Simulation summary

## Ge1 N2 O1 Si1 (space group Cm, no. 8), superlattice with 2/2 periodicity
PBE results
average bond length from Si to its 4 closest atoms: 1.729 angstrom
average bond length from Ge to its 4 closest atoms: 1.834 angstrom